DFT results

Formula & Symmetry & System & Theory & Distance from the Re atom to its nearest neighbour, N (charge +4) [Å] & Displacement of the Re atom from the lattice site (charge +4) [Å] & Distance from the Re atom to its nearest neighbour, N (charge +3) [Å] & Displacement of the Re atom from the lattice site (charge +3) [Å] & Distance from the Re atom to its nearest neighbour, N (charge +2) [Å] & Displacement of the Re atom from the lattice site (charge +2) [Å] \\
\hline
monoclinic Al$_7$GaN$_8$ & #8 & Re$_{Al}$ defect, ordered-alloy cell, site 4b, N coordination number 4, mean interatomic distance to these N atoms 1.89 Å & DD-RSH-CAM & 1.80 & 0.02 & 1.85 & 0.05 & 1.90 & 0.09 \\